Computed values

amorphous InGaZnO4 with an OH coverage of 6.9 nm⁻², etch step *Ga + *OH + HF(g) → *Ga-F + H2O(g) (HF turning OH into H2O, with its F going to Ga), surface area of 1.16 nm² per cell by r2SCAN+rVV10 (remark: one patch of a glass that a learned potential made; the surface is metastable, as it has a lower form) → r(Ga-F) at the TS, bond formed 2.79 Å, r(O-H) at the TS, bond formed 1.01 Å, interatomic F-H distance in the activated complex (bond cleaved by the reaction) 1.56 Å, interatomic O-Ga distance in the activated complex (bond cleaved by the reaction) 1.90 Å, lower-bound estimate of the imaginary harmonic frequency at the transition state 80 cm-1